{"compound": "(1 0 0)-oriented monoclinic Cu4Al surface", "space_group": "P21/m", "system": "8.4 Å film", "method": "DFT (r2SCAN)", "mean distance to the closest neighbouring atom [Å]": 2.467, "slab thickness d between the centres of the outermost atoms [Å]": 7.430, "shortest interatomic contact [Å]": 2.416}